{"formula": "Pt4PdNi3Si8", "sg": "Pm", "case": "-0.8% biaxial strain parallel to (001)", "xc": "MACE-MPA-0 (machine-learned potential)", "strain energy per atom [meV atom⁻¹]": 1.327, "average in-plane normal stress (+ tensile, − compressive) [GPa]": -1.902}
{"formula": "2H-SiC", "sg": "P6_3mc", "case": "+1.6% biaxial strain parallel to (10-10)", "xc": "Tersoff (force field)", "strain energy per atom [meV atom⁻¹]": 8.604, "average in-plane normal stress (+ tensile, − compressive) [GPa]": 8.568}